First-principles data

formula; system; theory; remark; stacking energy relative to AbbA BcA [meV per unit cell]; vdW gap d_vdW (atomic plane to atomic plane) [Å]
bilayer of HfSSe (S-Hf-Se from the bottom) on GaSe midway between AbbA BcA and AbbA CaB stacking; sites lettered from the bottom, anions in capitals, strained to a common lattice; optB86b-vdW; "not checked against measurements; sensitive to the choice of valence shells"; 19.12; 3.232